First-principles data

1. Ag2 Ge1 Mg1 Te4 (No. 121): r²SCAN energy of formation -0.32 eV/atom